DFT results

HSE06 ΔSCF on r2SCAN+rVV10 geometries run on (101)-oriented α-cristobalite SiO2 with a single-silanol surface concentration of 4.9 × 10¹⁴ cm⁻², C atom (in C8H21HfN2O; bonded to 2 H, N and C; one of 4 alike) of the adsorbed product of the step O-Hf(NEt2)3* + H2O → O-Hf(NEt2)2(OH)* + HNEt2 (earlier: Hf(NEt2)4 binds at O-H and loses NEt2 as HNEt2), 0.61 nm⁻² coverage (remark: not checked against measurements; the product may have lower forms) finished: core-level C 1s binding-energy shift (relative to C bonded to 2 H, N and C in gaseous Hf(NEt2)4) = -0.07 eV